We ran HSE06 on Ba3O8Sb2 in R-3m, #166 and found that its calculated lowest direct band-gap energy E_dir is 4.722 eV.
We ran r²SCAN on Ba2Pb2RhRu in P-4m2, #115 and found that its c33 is 38.22 GPa, its c44 is 10.40 GPa, its VRH Poisson's ratio is 0.276, its speed of sound (longitudinal, polycrystalline) is 2.738 km s⁻¹, its polycrystalline transverse sound velocity is 1.524 km s⁻¹ and its Debye temperature from elastic constants is 162.8 K.
We ran MACE-MPA-0+D3(BJ) (machine-learned potential) on SeTe2 in R3m, #160 (-1% (0001) biaxial strain) and found that its strain energy is 1.166 meV atom⁻¹ and its average of the two in-plane principal stresses (tension taken as positive) is -0.648 GPa.
We ran r²SCAN on AgCuZnGeTe4 in I-4 (-0.75% biaxial strain in the (001) plane) and found that its DOS within ~0.2 eV of EF is 0.065 states/eV per atom, its strain energy is 0.592 meV atom⁻¹ and its average of the two in-plane principal stresses (tension taken as positive) is -0.441 GPa.
When AgCdI3 in C2/m, #12 is calculated with PET-OMAD-S (machine-learned potential), the Debye temperature from elastic constants is 99.40 K.
We ran PBEsol on CaGeS2 in Pm, #6 and found that its V/N is 21.5 Å³/atom.
We ran PBEsol on B4V3 in Immm, #71 (at the lattice parameters of Ti3B4) and found that its calculated energy band gap is 0.00 eV.
When K3LuBr6 in R3 is calculated with r²SCAN (remark: without LO-TO splitting), the highest phonon wavenumber at q = 0 (without LO–TO splitting) is 167 cm-1.
When AlMn4Nb in F-43m, #216 is calculated with MACE-MPA-0 (machine-learned potential), the V/N is 12.7 Å³/atom.
When boron nitride in F-43m, #216 (uniaxially strained by +1.2% along [001]) is calculated with HSE06, the softest optical mode frequency at q = 0 (negative if unstable) is 1066 cm-1.
When GeTi2 in I4/mcm, #140 is calculated with LDA, the V/N is 15.3 Å³/atom.
We ran HSEsol on AgNb5 in Cmmm, #65 ([100] axis strained by +3%, remaining dimensions unchanged) and found that its DOS within ~0.2 eV of EF is 0.707 states/eV per atom.
When NbCoIrSi2 in I-4m2 is calculated with HSE06 (remark: doubtful: the cells may be in different spin or electronic states, so their differences needn't come from the stated change), the DOS within ~0.2 eV of EF is 0.309 states/eV per atom.
We ran r²SCAN+rVV10 on Pt2S4SeSn2Te3 in Cm, #8 (remark: doubtful: it includes the strain energy of another functional's geometry) and found that its ΔE_mix vs. P2/m SnPtS2Te2 and P2/m SnPtS2Se2 is 2.724 meV atom⁻¹.
We ran PBEsol on cubic rhenium trioxide in Pm-3m, #221 and found that its ρ(300 K) is 5.1 μΩ-cm. Measurements on ReO3 (Pm-3m) find a resistivity of 10 μΩ cm (300 K).
We ran r²SCAN on Au4Si in I-42m, #121 and found that its formation energy per atom is -0.02 eV/atom.